Simulation summary

[r2SCAN with semicore states] InGaZnO4 (amorphous), Zn atom (bonded to 5 O at 1.97 to 2.24 Å), defect-free, quenched sample 6 (remark: such values missed their lab check; a learned potential made the glass): C_Q(⁶⁷Zn) = 22.9 MHz
[harmonic transition-state theory on r2SCAN+rVV10//rev-vdW-DF2] the reaction Ru(acac)2* → Ru(acac)* + acac* on Ru(10-15), acac: acetylacetonate (remark: the same calculation in rev-vdW-DF2 missed its lab check on barriers; the barrier may be too low, as DFT didn't follow the whole path): 200 °C forward rate constant, log10(k/s⁻¹) = 8.6, 300 °C forward rate constant, log10(k/s⁻¹) = 9.2, 400 °C forward rate constant, log10(k/s⁻¹) = 9.7, log10 of the reverse rate coefficient in s⁻¹ per surface site at 300 °C, for unit coverages of the reacting species = 3.9
[RPA@PBEsol//r2SCAN+rVV10] pyridine adsorbed on amorphous SiO2 with 4.1 OH per nm², coverage 0.69 per nm², intact (remark: the same calculation in CCSD(T)-corrected RPA+rSE missed its lab check; one small patch, and a learned potential made the glass; the surface is metastable, as it has a lower form): binding energy to the surface (negative if bound) = -0.97 eV
[r2SCAN on HSE06 geometries] monoclinic HfO2 [P21/c], Al on Hf's site next to interstitial H, charge -1, spin 1/2, about C1 symmetry, nucleus: Hf with 7 O at 2.07 to 2.23 Å, 3.26 Å from the atom with the most spin (remark: hardly checked against measurements for such a metal; this charge is never the stable one; the orbital term is left out, and may be large; the isotropic part lacks core polarization): Hf-177 isotropic HFCC = -24.3 MHz, ¹⁷⁷Hf anisotropic hyperfine parameter b (A∥ = a + 2b) = 4.35 MHz
[RPBE//rev-vdW-DF2] SiH2N(C(CH3)(NCH3))(CH3)* → SiHN(C(CH3)(NCH3))(CH3)* + H* on the Ni(111) surface (remark: not checked against measurements): ΔE_rxn (species adsorbed separately) = -0.24 eV
[transition-state theory on HSE06-D3(BJ)//r2SCAN+rVV10] Si(100)-(2×1), with one OH and one H on each dimer, and every OH on the same side of the row, Mo(CO)6 adsorbed, 1.18 nm² cell, gas at 10 Pa (remark: not checked against measurements): lg θeq for molecular adsorption at 250 °C, with no reactions considered = -8.4
[RPBE//rev-vdW-DF2] breakdown of SiH3CH3 already adsorbed on copper (111) into CH3* and SiH3* (remark: not checked against measurements): ΔE_rxn (species adsorbed separately) = 0.59 eV